DFT results

Ir [Fm-3m], unsupported (110) film with a thickness of 2.32 nm, made, 17 atomic layers, 300 K, current along [1-10]
functional: r²SCAN
remark: not checked against measurements
ballistic conductance per width: 46.1 G₀/nm
ballistic conductance per cross-sectional area: 1.54 ×10¹⁵ S/m²
ratio to the bulk's ballistic conductance per area: 0.768
ratio to the bulk's conductivity (at the same constant relaxation time): 0.584

CoSi<sub>2</sub> [Fm-3m], unsupported (110) film with a thickness of 0.75 nm, made, 4 atomic layers, 300 K, current along [1-10]
functional: RPBE on rescaled r2SCAN geometries
remark: not checked against measurements
ballistic conductance per width: 7.17 G₀/nm
ballistic conductance per cross-sectional area: 0.729 ×10¹⁵ S/m²
ratio to the bulk's ballistic conductance per area: 0.931
ratio to the bulk's conductivity (at the same constant relaxation time): 0.560

IrAl [Pm-3m], unsupported (110) film with a thickness of 0.64 nm, made, 3 atomic layers, with 7.9 F atoms/nm² adsorbed in an ordered layer on the top face, 300 K, current along [001]
functional: RPBE on rescaled r2SCAN geometries
remark: not checked against measurements
ballistic conductance per width (Fermi level shifted by -0.2 eV): 6.65 G₀/nm
ballistic conductance per width (Fermi level shifted by -0.1 eV): 7.08 G₀/nm
ballistic conductance per width (Fermi level shifted by +0.1 eV): 6.42 G₀/nm
ballistic conductance per width (Fermi level shifted by +0.2 eV): 6.22 G₀/nm

RuAl [Pm-3m], free-standing 1.12 nm thick (111) film, 13 atomic layers, both faces Al-terminated, 300 K, current along [10-1]
functional: PBEsol on rescaled r2SCAN geometries
remark: not checked against measurements
ballistic conductance per width (Fermi level shifted by -0.2 eV): 12.4 G₀/nm
ballistic conductance per width (Fermi level shifted by -0.1 eV): 11.4 G₀/nm
ballistic conductance per width (Fermi level shifted by +0.1 eV): 8.90 G₀/nm
ballistic conductance per width (Fermi level shifted by +0.2 eV): 7.64 G₀/nm